First-principles data

4H-carborundum, Au interstitial (Au$_{\mathrm{i}}$), 4H polytype, charge 0, spin 1/2, about C1 symmetry, nucleus: Si with 4 C at 1.81 to 1.90 Å, 2.69 Å from the atom with the most spin; PBEsol on HSE06 geometries (remark: this charge is never the stable one; the isotropic part lacks core polarization); isotropic ²⁹Si hyperfine coupling a: -24.9 MHz; axial ²⁹Si hyperfine coupling b (A∥ = a + 2b): -1.08 MHz
c-elemental silicon, Zn–Ni defect pair (Zn$_{\mathrm{Si}}$–Ni$_{\mathrm{i}}$), charge 0, spin 1, about C3v symmetry, nucleus: Si with 3 Si at 2.34 to 2.36 Å, 1 Ni at 2.49 Å and 1 Zn at 2.51 Å, 2.49 Å from the atom with the most spin, mean of 3 alike; DD-PBE0 on HSE06 geometries (remark: the ground state is unsure; the isotropic part lacks core polarization); isotropic ²⁹Si hyperfine coupling a: -37.2 MHz; axial ²⁹Si hyperfine coupling b (A∥ = a + 2b): -10.1 MHz